Calculated properties

When vanadium substituting for Si in low quartz (silicon(IV) oxide) (charge -1, spin 1, about C2 symmetry, nucleus: Si with 4 O at 1.58 to 1.63 Å, 3.16 Å from the atom with the most spin, mean of 2 alike, the higher in isotropic coupling's size of 2 such) is calculated with r2SCAN on HSE06 geometries, the net spin within the atom's Voronoi cell is 0.005 electrons. When an F atom (bonded to Ti, and to Ru of the surface) of intact adsorbed TiF4 on clean RuAl(110) (adsorbed at an areal density of 1.00/nm²) is calculated with RPBE ΔSCF on r2SCAN+rVV10 geometries (remark: its lab check passed, but had no case like this), the BE(F 1s) relative to the Fermi edge with single-line experimental calibration is 683.93 eV. We ran rev-vdW-DF2 on OH occupying one S site in an unsupported 1T-phase ZrS2 monolayer (remark: depends on the cell's size; a lower bound, as the guest's own compounds aren't counted; not checked against measurements) and found that its E_f (q = 0), Zr-rich, μ_O from O2 gas and μ_H from H2 gas is -4.33 eV and its E_f (q = 0), S-rich, μ_O from O2 gas and μ_H from H2 gas is -1.98 eV. When a Ga atom (neighbours O at 1.85, 1.86, 1.86 and 1.93 Å; nearest metal In at 3.05 Å; 2.41 Å from the defect) at an O vacancy (charge +2; the missing O was bonded to 1 In and 2 Ga; nearest metals Ga at 2.1 Å, In at 2.2 Å, Ga at 2.4 Å, Zn at 3.0 Å and Ga at 3.0 Å) in amorphous InGaZnO4 cooled from the melt at 270 K/ps is calculated with r2SCAN (remark: such values missed their lab check; a learned potential made the glass; includes a lasting rearrangement of the glass), the gallium-71 quadrupolar coupling C_Q is 33.1 MHz and the asymmetry parameter η of the electric field gradient tensor is 0.17.